DFT results

When the band of the antisymmetric Mo-F stretch of F bonded to Mo (the lower in wavenumber of 2 such; 2 modes per cell) at the reacting site after the step O-MoF5* + H2O → O-MoF4(OH)* + HF (earlier: MoF6 binds at O-H and loses F as HF) on hydroxyl-covered (0001) face of alpha-Al₂O₃ with 15.3 bridged OH groups/nm² (cell covering 1.4 square nanometres) is calculated with r2SCAN+rVV10 (remark: such values missed their lab check in r2SCAN+rVV10; the product may have lower forms; less sure, as it couples to atoms that were held), the intensity-weighted average harmonic wavenumber is 567 cm^-1 and the harmonic wavenumber ν̃ of the deuterated analogue (D instead of H) is 563 cm^-1.
We ran r2SCAN+rVV10 on the band of the rock of SiH3 bonded to Sn (2 modes per cell) at the reacting site after the step SiH4(g) → SiH3* + H* (at the two atoms of one dimer (bare Si and bare Sn)) on bare Si(001)-2×1 (cell covering 2.4 square nanometres) (remark: the product may have lower forms) and found that its intensity-weighted average harmonic wavenumber is 477 cm^-1 and its harmonic wavenumber ν̃ of the deuterated analogue (D instead of H) is 354 cm^-1.